First-principles data

Within RPBE on r²SCAN geometries, B interstitial at the (111) coherent twin boundary in Ir (Fm3̄m, no. 225) (remark: not checked against measurements) is found to have an E_seg at the most favorable fault site, negative for attraction to the fault of 0.209 eV and a minimum segregation energy among sites near the fault, negative if attractive of 0.044 eV.
Substitutional P on the Au site at the maximum of the generalized stacking fault energy (GSFE) curve for 1/6[112̄] slip on the (111) plane in Au (Fm3̄m, no. 225) was studied in r2SCAN (remark: not checked against measurements; a lower structure may be missing), where its E_seg at the site nearest the fault plane, negative for binding equals -0.095 eV and its change in fault energy per 1% of sites, estimated for a dilute random solid solution equals -4.5 mJ/m².
Within PBEsol on r²SCAN geometries, niobium on a rhodium site at an antiphase domain boundary lying on (110) in RhAl (Pm3̄m, no. 221) (R = 1/2[11̄1], after in-plane sliding away from the ideal structure) (remark: not checked against measurements; the guest's magnetic state differs between sites; this method finds another magnetic state) is found to have an E_seg at the site nearest the fault plane, negative for binding of -0.709 eV.
Within HSE06 on r²SCAN geometries, Na interstitial at the (111) coherent twin boundary in ZnSe (F4̄3m, no. 216) (twinned by rotation, not reflection, net charge +1) (remark: not checked against measurements) is found to have a minimum segregation energy over sites in the planar fault, for the side of the polar fault on which the defect has the lower energy, negative if bound to the fault of -0.319 eV.